We ran r²SCAN-L on tetragonal SbSO [I4/mmm, #139] (+2% uniaxial strain along [110]) and found that its mean density of states in a window of roughly ±0.2 eV centred on E_F is 0.098 states/eV per atom. When cubic titanium palladium nickel silicide TiPdNiSi [F-43m, #216] is calculated with MACE-MPA-0 (machine-learned potential) (remark: without LO-TO splitting), the top zone-centre optical mode is 252 cm^-1.